Calculated properties

With r2SCAN, we obtain for a C$_{Si}$-Ga$_{Si}$ pair in α-quartz SiO$_{2}$ (net charge -1 e) (remark: such values missed their lab check) an initial-state O 1s binding-energy shift from the perfect crystal (one atom 0.7 Å from the defect's centre) of -1.19 eV, an initial-state O 1s binding-energy shift from the perfect crystal (one atom 2.0 Å from the defect's centre) of -0.52 eV, an initial-state O 1s binding-energy shift from the perfect crystal (one atom 2.4 Å from the defect's centre, the lower in value of 2 sorts there) of -1.81 eV, an initial-state O 1s binding-energy shift from the perfect crystal (one atom 2.4 Å from the defect's centre, the higher in value of 2 sorts there) of -0.52 eV, an initial-state O 1s binding-energy shift from the perfect crystal (one atom 2.6 Å from the defect's centre) of -0.47 eV and an initial-state O 1s binding-energy shift from the perfect crystal (one atom 2.8 Å from the defect's centre) of -1.88 eV.
Calculations on SiN* on Si-terminated C54-TiSi$_{2}$(111) with rev-vdW-DF2 yield a net Bader charge on the adsorbate of -1.40 e, a work function change on adsorption (one adsorbate per 1.36 nm²) of -0.01 eV and a highest harmonic wavenumber of the adsorbate of 681 cm-1.
With rev-vdW-DF2 with HSE06 band edges, we obtain for the point defect Ru$_{i}$ in α-GeSe (using elemental reference phases for the atomic chemical potentials) (remark: a lower state may be missing; not checked against measurements) a formation energy with Fermi level in mid gap of 1.36 eV and a most stable charge with Fermi level in mid gap of 0.00 e.
With rev-vdW-DF2, we obtain for the reaction SiHI* → SiH* + I* on Ru/Si-terminated CsCl-type RuSi(110) (remark: this method missed its lab check; the saddle is mainly another motion than the bond's breaking) an activation barrier from the adsorbed reactant of 0.04 eV.
Calculations on an In atom (bonded to 6 O at 2.14 to 2.24 Å; 2.8 Å into the amorphous In3GaZn2O8 from the interface) in a stack of amorphous In$_{3}$GaZn$_{2}$O$_{8}$ capped with amorphous Al$_{2}$O$_{3}$ with HSE06 ΔSCF (remark: atoms' shifts narrowly missed their lab check; one small model of the interface) yield a core-level In 3d binding-energy shift (relative to the mean line inside the amorphous In3GaZn2O8) of -0.18 eV.
With r²SCAN+rVV10, we obtain for Rh_3 on Cl-terminated Si(100)-(2×1), one Cl per dimer atom (lowest-energy configuration found, surface reaction allowed) (remark: this method missed its lab check; an atom lies within the surface; it reacts with the surface, and a lower structure may well be missing) a binding energy per atom against isolated adatoms (positive if bound) of 0.54 eV, an energy per atom relative to the bulk metal of 0.29 eV and a binding energy per atom against free atoms (positive if bound) of 5.50 eV.
With ωB97X-D3(BJ), we obtain for gaseous ZnH(OMe) (name: hydrido(methoxo)zinc) a zero-point energy of 1.301 eV, a lowest harmonic wavenumber of 64 cm-1 and a highest harmonic wavenumber of 3077 cm-1.
Calculations on the reaction ZrCl4 → ZrCl3* + Cl* on pristine W(110) (at a gas pressure of 10 Pa, in a 1.13 nm² simulation cell) with transition-state theory on rev-vdW-DF2//r²SCAN+rVV10 (remark: this method missed its lab check on sticking probabilities; no saddle was found; the adsorbed molecule has a nearly broken bond; the product can fall back, so it assumes a further step that takes 1 s) yield a log10 of the net rate per site in s⁻¹, ignoring competing reactions (150 °C) of -0.5, a log10 of the net rate per site in s⁻¹, ignoring competing reactions (250 °C) of -0.4, a log10 of the net rate per site in s⁻¹, ignoring competing reactions (350 °C) of -0.4 and a log10 of the net rate per site in s⁻¹, ignoring competing reactions (450 °C) of -0.3.
With transition-state theory on r²SCAN+rVV10, we obtain for MoCl5 adsorbed on a full inhibitor layer of hexafluoroacetylacetone (enol) (bound by Hhfac + OH* → C5HO2F6* + H2O; 2.7 per nm²) on OH-terminated amorphous Al$_{2}$O$_{3}$ (7.2 OH nm⁻²) (at a gas pressure of 10 Pa, in a 1.11 nm² simulation cell) (remark: not checked against measurements; one patch of a glass that a learned potential made; the slab has a lower form; with estimated vibrations) a log10 of the equilibrium fractional coverage by the intact molecule, ignoring reactions (400 °C) of -9.8.
With r²SCAN+rVV10//rev-vdW-DF2, we obtain for the reaction CH3C(CH)CHC(CH2)CH3* → CH3C(CH)CHC(CH)CH3* + H* on Ru(10-15) (remark: the same calculation in rev-vdW-DF2 missed its lab check) an activation barrier from the adsorbed reactant of 0.37 eV.
With rev-vdW-DF2//r²SCAN+rVV10, we obtain for the etch step (*Ge)2GeF2 → the surface without it + GeF2(g) (GeF2 leaving; once the site has reacted with 1 F2) on Si$_{0.5}$Ge$_{0.5}$(100)-(2×1) with its dimer atoms each bearing one F (1.22 nm² slab cell) (remark: r2SCAN+rVV10 missed its lab check on desorption; one random arrangement of the alloy) a reaction energy (to the separated products) of 1.45 eV and a desorption energy of the gaseous product of 0.75 eV.
With r²SCAN-D4/SMD//B3LYP-D4, we obtain for acid hydrolysis of the Ge–Te bond in the GeTe cluster model GeH$_{2}$(OH)-TeGeH$_{3}$ by aqueous H$_{3}$O⁺ (3 further explicit waters, etchant at 1 mol/L, a second alternative to the lowest path found, direct path with no adduct) (remark: this method missed its lab check; the vibrations don't confirm a saddle; probably too high, as the hydronium must stay beside the bond) a Gibbs energy barrier at 25 °C (largest rise from the reactants or any minimum reached first) of 103.9 kJ/mol.
Calculations on lanthanum-doped wurtzite Al$_{0.67}$Sc$_{0.33}$N (8.33% of cation sites) ((0001)-oriented film at -3% biaxial strain, single Al$_{28}$Sc$_{16}$La$_{4}$N$_{48}$ special quasirandom structure, monodomain) with r2SCAN (remark: the same calculation in r2SCAN+rVV10 missed its lab check) yield a piezoelectric constant d33,f of a clamped film (along its normal) of 6.30 pm/V.
With a collision-limit estimate on ωB97M(2)//PBE0-D3(BJ), we obtain for the gas-phase reaction Rh(iPr-amd)(CO)2 → Rh(iPr-amd)(CO) + CO (iPr-amd: N,N'-diisopropylacetamidinato) (remark: not checked against measurements) a log10 of an upper bound on the high-pressure rate constant in s⁻¹ (200 °C) of -6.6, a log10 of an upper bound on the high-pressure rate constant in s⁻¹ (300 °C) of -2.3 and a log10 of an upper bound on the high-pressure rate constant in s⁻¹ (400 °C) of 0.8.
Calculations on the etch step *Al + *NH2 + HF(g) + H2O(g) → *Al-F + H2O(g) + NH3(g) (HF turning NH2 into NH3, with H2O as the proton's relay) on AlN(10$\bar{1}$0) with each topmost Al capped by one NH$_{2}$ and each topmost N by one H (A$_{cell}$ = 0.93 nm²) with r²SCAN+rVV10 yield a change in the cell's outward dipole (after the step, with any gaseous product gone, from the surface before the step) of -0.14 e Å.
With ωB97M-V//ωB97X-D3(BJ), we obtain for gaseous Rh(OAc) (name: (acetato)rhodium) a Rh 4d share of the orbital emptied by vertical ionization of 96 %, a O 2p share of the orbital emptied by vertical ionization of 4 % and a root-mean-square radius of the orbital emptied by vertical ionization of 1.0 Å.